Computed values

* C (carbon) (space group Fd-3m), substitutional Mg atom next to a substitutional S atom, q = -1, S = 1/2, approximate Cs symmetry: PBEsol on HSE06 geometries (remark: this charge is never the stable one; probably depends on the cell's size) total spin population on the C atoms 0.83 electrons, total spin population on the Mg atoms 0.00 electrons, total spin population on the S atoms 0.17 electrons
* 4H-SiC (space group P63mc), Mg on Si's site next to Sc on Si's site, 4H polytype, charge 0, spin 3/2, on the hexagonal site of Si and the quasi-cubic site of Si, about Cs symmetry: DD-PBE0 on HSE06 geometries (remark: the ground state is unsure) total spin population on the C atoms 2.70 electrons, total spin population on the Mg atoms 0.13 electrons, total spin population on the Sc atoms 0.07 electrons, total spin population on the Si atoms 0.10 electrons